Simulation summary

chalcopyrite CuBS2, Al incorporated on the B sublattice (AlB), substituted fraction x = 1/10 / PET-OMAD-S (machine-learned potential) / substitution energy -1.19 eV
Mg3Cu2Zn2P4 in P-3m1, Au substituting for Zn, 1 in 8 / r2SCAN+SOC (remark: doubtful: it includes the strain energy of another functional's geometry) / substitution energy 0.54 eV
Pd3NiSe4 in P42/m, Bi substituting for Pd (site 1 of 2), 1 in 12 / DFT-r2SCAN / substitution energy 0.85 eV
rhombohedral Mo4V3 in #148, Re incorporated on the Mo sublattice (Re_Mo) (next to 2 Mo and 6 V), substituted fraction x = 1/16 / DFT (LDA) (remark: doubtful: it includes the strain energy of another functional's geometry) / substitution energy -0.49 eV
InAl3Te4 in P63mc, Bi substituting for Te (site 1 of 4), 1 in 24 / N12 (remark: doubtful: it includes the strain energy of another functional's geometry) / substitution energy 1.65 eV
tetragonal InAgBa4 in #123, Pb incorporated on the Ag sublattice (PbAg), substituted fraction x = 1/4 / PET-OMAD-S (machine-learned potential) / substitution energy -1.07 eV
hexagonal Ir3Ru in #187, Pd incorporated on the Ir sublattice (PdIr) (next to 12 Ir), substituted fraction x = 1/27 / DFT-HSE06 (remark: doubtful: it includes the strain energy of another functional's geometry) / substitution energy 0.36 eV
orthorhombic ordered Mg0.5Zn1.5Ga in #71, Ca incorporated on the Mg sublattice (CaMg), substituted fraction x = 1/6 / PET-OMat-S (machine-learned potential) / substitution energy -1.00 eV